Formula; Case; Functional; Remark; Lower bound on log10 of the ratio of uptake rates, W(110) to Si3N4, at 550 °C; Upper limit of log10(R_W(110)/R_Si3N4) for uptake at 550 °C
bare W(110) vs. amorphous Si3N4 (4.3 nm⁻² NH2, 4.3 nm⁻² NH); "initial uptake of MoCl5 after the inhibitor pyrrole (100 Pa; a layer with a one-molecule gap in each cell wherever it stays), p_precursor = 10 Pa"; transition-state theory on optB88-vdW//r²SCAN+rVV10 (no better than guessing on published processes); "r2SCAN+rVV10 missed its lab check on sticking probabilities; first steps on ideal surfaces, not a film's selectivity; one patch of a glass that a learned potential made; the limits are for a further step that takes 1 s or no time; the slab has a lower form; this approach missed its lab check on selectivity; uptake on Si3N4 is rough; uptake on W(110) is rough"; -1.1; 0.4